First-principles data

crystal  space group  system  method  average volume per atom [Å3/atom]
MgGeN2 (magnesium germanium nitride)  P3m1  -1.5% uniaxial strain along [0001]  MACE-MPA-0 (machine-learned potential)  12.4
NiMo  P2/m  -  WC  13.0